Calculated properties

GW (G₀W₀@r²SCAN) predicts that HfSn4S4Se6 (P3m1, no. 156) (lattice parameters set to Sn4GeS4Se6 values) has a theoretical lowest direct bandgap of 1.849 eV. rMS-RPBEl gives W3Hg (Pm-3n) a mean atomic volume of 16.5 Å³ per atom. EAM (force field) predicts that AlCu2 (Fm-3m, no. 225) has a mean atomic volume of 15.7 Å³ per atom. r2SCAN meta-GGA gives Rb2KTcO4 (I-4) (at 2.5 GPa) a relative volume change of -7.019 %. PET-OMAD-S (machine-learned potential) gives Ge4SnTe5 (Immm, no. 71) a formation energy per atom of -0.13 eV/atom. As measured, unstrained AlV3 (phase not stated) has a band gap of 0 eV (a metal, no gap). HSE06 hybrid DFT predicts that AlV3 (P4/mmm, no. 123) (under biaxial strain of -2.4% in the (100) plane, other dimensions fixed) has a theoretical energy band gap of 0.00 eV. PET-OMAD-S (machine-learned potential) gives Ba3S2Te (P-3m1, no. 164) (remark: without LO-TO splitting) a maximum zone-center phonon frequency (no LO-TO splitting) of 215 cm-1. HSE06 hybrid DFT predicts that HfTaF6 (Fm-3m) (remark: doubtful: a missing or small moment may come from starting with too little spin, or none) has a formation energy per atom of -2.82 eV/atom. DFT (PBEsol) gives TiSe2 (titanium diselenide) (Fd-3m, no. 227) (remark: without LO-TO splitting) a maximum zone-center phonon frequency (no LO-TO splitting) of 305 cm-1. DFT (PBEsol) predicts that FrPdS2 (Cmcm) has a density of electronic states g(E) within roughly 0.2 eV on either side of the Fermi level of 0.715 states/eV per atom. DFT (PBEsol) gives Au2WNb (Pmmm, no. 47) (lattice parameters set to NbWIr2 values) a density of electronic states g(E) within roughly 0.2 eV on either side of the Fermi level of 0.941 states/eV per atom, an average Fermi velocity of 3.834 10⁵ m/s and a ρ_0λ averaged over transport directions of 6.880 10⁻¹⁶ Ω m². r²SCAN+D3(BJ) gives GeAsSe (Pnna, no. 52) (-3% biaxial strain parallel to (001)) a softest optical mode frequency at q = 0 (negative if unstable) of 24.11 cm-1. r²SCAN+D3(BJ) gives Sn2VS3Se3 (R3, no. 146) (+1.2% biaxial strain parallel to (0001)) a softest optical mode frequency at q = 0 (negative if unstable) of 58.74 cm-1. rVV10 predicts that ZrHfS4 (P2/m, no. 10) (-2% [010] uniaxial strain) has a mean atomic volume of 22.9 Å³ per atom. r2SCAN meta-GGA gives NbNaRb2O4 (I-42m, no. 121) a conduction-band effective mass of 0.62 m0. HSE12 predicts that RuCoCaGe2 (I-4m2, no. 119) has a theoretical energy band gap of 0.00 eV.